DFT results

Crystal, Case, Functional, Remark, Result
bare β-Si3N4(0001), "C atom (bonded to 3 H and Si, and to Si of the surface) of intact adsorbed SiMe4, coverage 0.67 per nm²", r2SCAN ΔSCF on r2SCAN+rVV10 geometries, "not checked against measurements; the surface is metastable, as it has a lower form; at best metastable, as a reacted form is lower", core-level C 1s binding-energy shift (relative to C bonded to 3 H and Si in gaseous SiMe4) 0.62 eV; initial-state part of the C 1s shift (relative to C bonded to 3 H and Si in gaseous SiMe4) 2.26 eV; final-state (screening) part of the C 1s shift (relative to C bonded to 3 H and Si in gaseous SiMe4) -1.64 eV
InP (indium phosphide), "C_P-H_i, charge 0, atom: C with 1 H at 1.11 Å and 3 In at 2.22 Å, part of the defect", HSE06 ΔSCF on r2SCAN geometries, such values missed their lab check; one k-point can split like atoms by about 0.3 eV, core-level C 1s binding-energy shift (relative to C on P's site at charge -1) 0.38 eV